Computed values

| Crystal | Symmetry | System | Theory | Remark | Result |
|---|---|---|---|---|---|
| 1T-hafnium ditelluride | P-3m1 | lead substitutional on hafnium (Pb_Hf), 1 out of 9 | HSE06+D3(BJ) | - | electronic DOS in a window of about ±0.4 eV centered on the Fermi energy 0.253 states/eV per atom |
| Hf8C2N3 | C2/m | neutral hafnium vacancy (V_Hf) (next to 2 C and 2 N), simulation box of 26 atoms | optPBE-vdW | - | electronic DOS in a window of about ±0.4 eV centered on the Fermi energy 0.488 states/eV per atom |
| Fe6Pt2PdNi | P4mm | - | HSEsol | - | electronic DOS in a window of about ±0.4 eV centered on the Fermi energy 0.328 states/eV per atom; spin polarization ratio near the Fermi energy -38.83 %; max. atomic spin moment ms 3.483 μB |
| CaRh3Sn2 | P6mm | neutral calcium vacancy (V_Ca), simulation box of 36 atoms | HISS | - | electronic DOS in a window of about ±0.4 eV centered on the Fermi energy 0.376 states/eV per atom |
| MgRh2NiC | P4/mmm | ruthenium substitutional on rhodium (Ru_Rh), 1 out of 12 | r2SCAN meta-GGA | - | electronic DOS in a window of about ±0.4 eV centered on the Fermi energy 0.479 states/eV per atom |
| Mn3CoSi4 | R3 | iridium substitutional on cobalt (Ir_Co), 1 out of 4 | DFT (PBEsol) | - | electronic DOS in a window of about ±0.4 eV centered on the Fermi energy 0.799 states/eV per atom; spin polarization ratio near the Fermi energy -8.85 %; net spin magnetisation per cell 6.69 μB; max. atomic spin moment ms 0.699 μB |
| La4Zn3Si5 | P-6m2 | aluminum substitutional on zinc (Al_Zn) (site 2 of 2), 1 out of 9 | HSE06 hybrid DFT | - | electronic DOS in a window of about ±0.4 eV centered on the Fermi energy 0.347 states/eV per atom |
| SrZrCu10 | Pmmm | neutral H interstitial, 24-atom cell | DFT (PBEsol) | - | electronic DOS in a window of about ±0.4 eV centered on the Fermi energy 0.500 states/eV per atom |
| NbPd2Al | P4/mmm | mercury substitutional on aluminum (Hg_Al), 1 out of 8 | HSE12s | doubtful: the average over energy may be far from the value at the Fermi level itself, and can even change the other way | electronic DOS in a window of about ±0.4 eV centered on the Fermi energy 0.495 states/eV per atom |
| HfTiV8Si6 | C2 | neutral hafnium-on-vanadium antisite (Hf_V), simulation box of 32 atoms | HISS | - | electronic DOS in a window of about ±0.4 eV centered on the Fermi energy 0.468 states/eV per atom |
| Nb5Cr | Cmmm | zirconium substitutional on niobium (Zr_Nb) (site 2 of 3), dopant: Zr, 10% | DFT (PBEsol) | - | electronic DOS in a window of about ±0.4 eV centered on the Fermi energy 1.283 states/eV per atom |
| Ba3Zn4Ga2 | C2/m | Ge substituting for Ga, 16.7% Ge | r2SCAN meta-GGA | - | electronic DOS in a window of about ±0.4 eV centered on the Fermi energy 0.785 states/eV per atom |